| crystal | theory | remark | segregation energy relative to the same defect in bulk TaN (negative = favourable) [eV] |
|---|---|---|---|
| diffusion of the N vacancy along the (10-11) twin boundary in WC-type TaN | DFT-PBEsol | not checked against measurements | -1.36 |